First-principles data

| crystal | symmetry | case | functional | remark | result |
|---|---|---|---|---|---|
| tetragonal PdAg8 | I4/mmm, no. 139 | - | r²SCAN | - | near-Fermi-level density of states (DOS, window half-width ≈ 0.2 eV) 0.239 states/eV per atom |
| monoclinic V2Sn3Se10 | C2/m, no. 12 | 2D sheet, 1 monolayer | DFT-LDA | - | near-Fermi-level density of states (DOS, window half-width ≈ 0.2 eV) 0.534 states/eV per atom; DOS spin polarization near EF 65.97 %; largest single-site spin moment (m_max) 0.938 Bohr magnetons |
| Sc2CoAl3 | P63/mmc | (10-10) surface, 9.1 Å film | HSE | - | near-Fermi-level density of states (DOS, window half-width ≈ 0.2 eV) 0.486 states/eV per atom |
| CaLa2Ir | - | thin film exposing the (11-20) face, thickness ≈ 8 Å, indices referred to the ordered cell, Ba substituted for the outermost Ca | HISS | - | near-Fermi-level density of states (DOS, window half-width ≈ 0.2 eV) 1.006 states/eV per atom |
| BaNi3P2 | C2/m | (100) surface, 19.8 Å film | HSE | - | near-Fermi-level density of states (DOS, window half-width ≈ 0.2 eV) 0.495 states/eV per atom |
| TiMnSb | P4/nmm | (001) surface, 6.0 Å film | r²SCAN | - | near-Fermi-level density of states (DOS, window half-width ≈ 0.2 eV) 0.387 states/eV per atom |
| TiNbSb | I4mm | - | vdW-DF3-opt2 | - | near-Fermi-level density of states (DOS, window half-width ≈ 0.2 eV) 0.640 states/eV per atom; mean Fermi velocity ⟨vF⟩ 3.570 10⁵ m/s |
| trigonal BaSrPt(11-20) surface | P3m1, no. 156 | 6.6 Å thick film | r²SCAN | - | near-Fermi-level density of states (DOS, window half-width ≈ 0.2 eV) 0.396 states/eV per atom |
| tetragonal AuSnSb2 | I-42d, no. 122 | - | r²SCAN | - | near-Fermi-level density of states (DOS, window half-width ≈ 0.2 eV) 0.492 states/eV per atom |
| YScCu | I4mm | (110) surface, 14.1 Å film | BLYP | - | near-Fermi-level density of states (DOS, window half-width ≈ 0.2 eV) 1.380 states/eV per atom |
| YMn2GeSi | - | thin film exposing the (100) face, ~8 Å thick, outermost Mn replaced by Cr | HSE03 | - | near-Fermi-level density of states (DOS, window half-width ≈ 0.2 eV) 0.534 states/eV per atom; DOS spin polarization near EF 12.49 %; largest single-site spin moment (m_max) 3.475 Bohr magnetons |
| Zr2TiNbN4 | P4mm | (110) surface, 4.4 Å film | GGA-PBEsol | - | near-Fermi-level density of states (DOS, window half-width ≈ 0.2 eV) 0.582 states/eV per atom |
| tetragonal Nb2VAu(1 1 0) surface | P4/mmm, no. 123 | 9.1 Å thick film | GGA-PBEsol | - | near-Fermi-level density of states (DOS, window half-width ≈ 0.2 eV) 0.991 states/eV per atom |
| orthorhombic Sc3NiC4(1 0 0) surface | Immm, no. 71 | 3.4 Å thick film | GGA-PBEsol | - | near-Fermi-level density of states (DOS, window half-width ≈ 0.2 eV) 0.546 states/eV per atom |
| monoclinic Au8In(1 0 0) surface | C2/m, no. 12 | 4.3 Å thick film | r²SCAN | doubtful | near-Fermi-level density of states (DOS, window half-width ≈ 0.2 eV) 0.278 states/eV per atom |
| rhombohedral TaNb2Co9(0001) surface | R-3m, no. 166 | 18.5 Å thick film | SOGGA | - | near-Fermi-level density of states (DOS, window half-width ≈ 0.2 eV) 0.953 states/eV per atom; DOS spin polarization near EF -22.89 %; largest single-site spin moment (m_max) 1.038 Bohr magnetons |
| orthorhombic Sc6Rh5Ge(0 0 1) surface | Immm, no. 71 | 6.8 Å thick film | r2SCAN+rVV10 | doubtful | near-Fermi-level density of states (DOS, window half-width ≈ 0.2 eV) 0.415 states/eV per atom |
| orthorhombic Ti6Ru5Ir(0 0 1) surface | Immm, no. 71 | 12.9 Å thick film | GGA-PBEsol | - | near-Fermi-level density of states (DOS, window half-width ≈ 0.2 eV) 0.641 states/eV per atom |
| triclinic Au2GeBi2(1 0 0) surface | P-1, no. 2 | 7.9 Å thick film | r²SCAN | - | near-Fermi-level density of states (DOS, window half-width ≈ 0.2 eV) 0.343 states/eV per atom |
| tetragonal ordered InP0.5As0.5(1 1 0) surface | P4/mmm, no. 123 | 5.6 Å thick film | r²SCAN | doubtful | near-Fermi-level density of states (DOS, window half-width ≈ 0.2 eV) 0.527 states/eV per atom |
| orthorhombic AgCu6(1 0 0) surface | Immm, no. 71 | 6.6 Å thick film | DFT-LDA | doubtful | near-Fermi-level density of states (DOS, window half-width ≈ 0.2 eV) 0.282 states/eV per atom |
| Co2Ni2Cu | - | thin film exposing the (10-10) face, thickness ≈ 8 Å, indices referred to the ordered cell, Ir substituted for the outermost Ni | HSE12s | - | near-Fermi-level density of states (DOS, window half-width ≈ 0.2 eV) 0.251 states/eV per atom; DOS spin polarization near EF 4.24 %; largest single-site spin moment (m_max) 2.292 Bohr magnetons |
| HfZr4CN4 | Imm2 | - | r²SCAN | - | near-Fermi-level density of states (DOS, window half-width ≈ 0.2 eV) 0.308 states/eV per atom |
| Pd2Au8Ag | - | thin film exposing the (110) face, ~8 Å thick, indexed on the ordered crystal's axes | HSE | - | near-Fermi-level density of states (DOS, window half-width ≈ 0.2 eV) 0.199 states/eV per atom |